DFT results

We ran r2SCAN meta-GGA on Sc2IrGa5 in I4/mmm and found that its plasma frequency is 5.74 eV, its vF,rms is 6.95 ×10⁵ m/s, its resistivity–mean free path product (ρλ) is 11.0 ×10⁻¹⁶ Ω m², its minimum plasma frequency is 5.33 eV, its max. plasma freq. is 5.94 eV and its best-axis ρλ is 10.4 ×10⁻¹⁶ Ω m². When Ag4AsSe5 in I4 is calculated with r2SCAN meta-GGA, the plasma frequency is 3.91 eV, the vF,rms is 4.79 ×10⁵ m/s, the resistivity–mean free path product (ρλ) is 16.4 ×10⁻¹⁶ Ω m², the minimum plasma frequency is 3.50 eV, the max. plasma freq. is 4.63 eV and the best-axis ρλ is 12.6 ×10⁻¹⁶ Ω m².